We ran LAK on trigonal Br<sub>6</sub>CdCsLu (space group P312, #149) and found that its calculated band-gap energy is 4.14 eV.
We ran r2SCAN+rVV10 on tetragonal CdLiPTe<sub>4</sub> (space group I-4, #82) (uniaxially strained by -0.8% along [110]) and found that its calculated band-gap energy is 0.91 eV.